First-principles data

Q: What does HSE06 hybrid DFT give for YPd2Zn4 [P42/mnm]?
A: The calculated band gap is 0.00 eV.

Q: What does r2SCAN meta-GGA give for a (11-20)-oriented Ti4SnC2P surface [No. 187] (6.3 Å thick film)?
A: The surface energy is 2.29 J/m2.

Q: What does MACE-MPA-0 (machine-learned potential) give for Fe2AlCd11 [No. 8]?
A: The formation energy is 0.14 eV/atom.

Q: What does r²SCAN+rVV10 give for a (010)-oriented La2NiRuO6 surface [No. 14] (8.5 Å thick film) (remark: doubtful: it includes the strain energy of another functional's geometry)?
A: The surface energy is 1.60 J/m2.

Q: What does r2SCAN meta-GGA give for a (001)-oriented ScTaGa surface [No. 129] (14.9 Å thick film)?
A: The surface energy is 0.98 J/m2.

Task: estimate the r2SCAN meta-GGA result for Bi3Sb3Te8 [No. 12].
Answer: formation energy -0.13 eV/atom

Q: What does DFT (PBEsol) give for Ta5MoN6 [No. 174]?
A: The density of states within about 0.4 eV of the Fermi level is 0.307 states/eV per atom, the shear modulus (Hill average) is 165.7 GPa, the Young's modulus (Hill average) is 424.9 GPa, the elastic constant C11 is 511.9 GPa, the elastic constant C12 is 247.4 GPa and the elastic constant C13 is 187.1 GPa.

Task: estimate the DFT (PBEsol) result for IrNiSi4 [No. 166].
Answer: calculated band gap 0.00 eV